Compound & Space group & Case & Functional & Remark & Result \\
\hline
Cu$_{2}$Pt$_{3}$La & P6/mmm & in the LaNi$_{3}$Cu$_{2}$ lattice & optB88-vdW & - & electronic density of states near the Fermi level (within about 0.2 eV) 0.460 states/eV per atom \\
Ga$_{4}$Co$_{6}$VMn & C2/m & - & GAM & doubtful & heat of formation -0.35 eV/atom \\
Hg$_{2}$Li$_{2}$PSb & R3m & -1.5% strain along [1$\bar{1}$00], no Poisson relaxation & DFT (r2SCAN) & without LO-TO splitting & top zone-centre optical mode 299 1/cm \\
AuV$_{4}$SiC$_{2}$ & P$\bar{6}$m2 & - & r2SCAN+SOC & - & volume 11.8 Å³ per atom \\
Sc$_{2}$Ba$_{2}$P$_{2}$O & I4/mmm & - & hybrid DFT (HSE06) & - & electronic density of states near the Fermi level (within about 0.2 eV) 0.455 states/eV per atom \\
NbTaSi$_{2}$C$_{4}$ & P3m1 & -4.5% equibiaxial strain in (10$\bar{1}$0), other strain components zero & r2SCAN+rVV10 & doubtful & electronic density of states near the Fermi level (within about 0.2 eV) 0.301 states/eV per atom \\
Sc$_{3}$Y$_{2}$N$_{5}$ & R3m & - & MACE-MPA-0 (machine-learned potential) & - & volume 16.2 Å³ per atom \\
NiSc$_{2}$Sb & Amm2 & in the Sc$_{2}$NiAs lattice & hybrid DFT (HSE06) & - & electronic density of states near the Fermi level (within about 0.2 eV) 0.377 states/eV per atom; average Fermi velocity 4.309 10⁵ m/s \\
Ti$_{2}$SO$_{2}$ & C2 & - & DFT (PBEsol) & - & electronic density of states near the Fermi level (within about 0.4 eV) 0.440 states/eV per atom; Hill-averaged shear modulus G$_{H}$ 67.41 GPa; E$_{VRH}$ 172.1 GPa; highest zone-center phonon frequency of the computed cell 568.3 1/cm; VRH Poisson's ratio 0.276; v$_{L}$ (polycrystal) 7.170 km s⁻¹ \\
InGaAlSb3 & P3m1 & - & DFT (r2SCAN) & doubtful: the gap is so narrow that the bands may be inverted & CBM effective mass 0.03 m0 \\
Ca$_{2}$Sr$_{2}$Sb$_{2}$S & I4/mmm & - & hybrid DFT (HSE06) & - & D$_{calc}$ 3.821 g/cm3; avg. NN distance r$_{NN}$ 2.921 Å; cell parameter a 5.186 Å; cell length c 17.16 Å; ⟨d$_{NN}$⟩ (Sb site, 9-fold coordination) 3.559 Å \\
MgBi4O8 & P-1 & - & OFR2 & doubtful: it includes the strain energy of another functional's geometry & heat of formation -1.34 eV/atom \\
Zn$_{2}$Cu$_{4}$Ca & I4/mmm & - & hybrid DFT (HSE06) & - & heat of formation -0.13 eV/atom \\
Be$_{2}$LiNaSb$_{2}$ & P$\bar{3}$m1 & +1.2% [11$\bar{2}$0] uniaxial strain & DFT (PBEsol) & - & volume 19.5 Å³ per atom \\
Rb2TaSCl5 & I4mm & - & hybrid DFT (HSE06) & - & calculated E$_{gap}$ 3.47 eV \\
CuMnAu$_{4}$ & P2/m & - & PBEsol+DMFT & - & maximum dynamically screened moment of a d shell in the paramagnetic state 3.859 Bohr magnetons; largest unscreened (instantaneous) d-shell local moment 3.944 Bohr magnetons \\